[HSE06] Ag2Pd9Sc (No. 123), Au_Ag center, 1 of 8 replaced: electronic density of states near the Fermi level (within about 0.4 eV) = 0.615 states/eV per atom
[r2SCAN+D3(BJ)-ATM] BaCd4Pt2 (No. 136), In_Cd center, 1 of 16 replaced: electronic density of states near the Fermi level (within about 0.4 eV) = 0.333 states/eV per atom
[PBEsol] BaPd2Ag4 (I4/mmm): electronic density of states near the Fermi level (within about 0.4 eV) = 0.354 states/eV per atom
[r2SCAN] Nb5Se4 (No. 87), Pt_Nb center (7-fold site), 1 of 15 replaced: electronic density of states near the Fermi level (within about 0.4 eV) = 0.470 states/eV per atom